DFT results

Cr3 N1 Pt1 (P-4m2)
functional: r2SCAN+rVV10
remark: the magnetic order is undecided
maximum local moment m_max: 2.43 Bohr magnetons
magnetization: 0.00 T
spin polarization ratio at the Fermi energy (absolute value): 0.0 %
energy by which FM order is favored over the best competing order: -353 meV per magnetic atom

Be7 N6 Si1 (Pm)
functional: DFT (PBE)
net spin moment: 0.00 μB per atom

CrCoB (Pnma), no spin
functional: DFT (r2SCAN)
mass per unit volume: 7.65 g/cm3
cohesive energy of the solid: 4.98 eV atom⁻¹
DOS at E_F: 0.42 per eV per atom

Be1 Cu3 Tm2 (P6_3/mmc)
functional: DFT (r2SCAN)
mean atomic volume: 15.6 Å³ per atom

Ca1 H3 O3 Rb1 (P1)
functional: r2SCAN+rVV10
formation energy from the elements: -1.81 eV atom⁻¹

Mn2SnBi2 (Ibam)
functional: DFT (r2SCAN)
mass per unit volume: 8.65 g/cm3
cohesive energy of the solid: 2.74 eV atom⁻¹
DOS at E_F: 0.541 per eV per atom

HfGeO4 (I41/a)
functional: DFT (r2SCAN)
modulus of elasticity in shear: 104 GPa
Young's modulus (Y): 272 GPa

F1 Ho1 Se1 (Pnma)
functional: r2SCAN+rVV10
remark: 4f moments left out
net spin moment: 0.00 μB per atom

Pr1 Sb1 Te1 (P4/nmm)
functional: DFT (r2SCAN)
mean atomic volume: 30.8 Å³ per atom

Cs2PbI4 (I4/mmm)
functional: r2SCAN+rVV10
mean atomic volume: 52.8 Å³ per atom

Li2MgTi3O8 (R3m)
functional: DFT (r2SCAN)
mass per unit volume: 3.53 g/cm3
decomposition energy (negative if stable): 40 meV/atom
cohesive energy of the solid: 6.04 eV atom⁻¹

Mn2F5 (C2/m)
functional: r2SCAN+U
mean atomic volume: 14.8 Å³ per atom

Sm1 Zn4 (C2/m)
functional: DFT (PBE)
K_0: 72 GPa

Be1 Ge1 Li2 O4 (Pc)
functional: DFT (r2SCAN)
mass per unit volume: 3.55 g/cm3
decomposition energy (negative if stable): -26 meV/atom
cohesive energy of the solid: 5.14 eV atom⁻¹

lithium aluminate (P6_3mc)
functional: QSGW
smallest direct gap from quasiparticle self-consistent GW: 11.53 eV

LuCd2TaO6 (P21/c)
functional: hybrid DFT (HSE06)
formation energy from the elements: -2.40 eV atom⁻¹